Calculated properties

[DFT-r2SCAN] Zr3VCo2 (Fmm2, #42) (remark: doubtful: the cell and its end members may not have kept one structure): V2Co–Zr2Co mixing energy (I4/mcm endmembers as reference) = 98.65 meV/atom